Computed values

PBE+D3(BJ) gives W2VS4Se2 (Cm) a volume of 17.9 Å³/atom.